First-principles data

At the HSE06 level, GaTaTiZn [I-4m2, no. 119] shows an average DOS within approximately ±0.2 eV of the Fermi level of 0.463 states/eV per atom, a ⟨vF⟩ of 5.302 10⁵ m/s, a Hill-averaged shear modulus GH of 75.07 GPa, a Young's modulus E in the Hill approximation of 192.3 GPa, an elastic stiffness coefficient c11 of 201.2 GPa and an elastic stiffness coefficient c12 of 131.3 GPa.
According to AM05, Ga₂InP₃ [C222₁, no. 20] (remark: doubtful: it includes the strain energy of another functional's geometry) has an E_form of -0.3 eV per atom.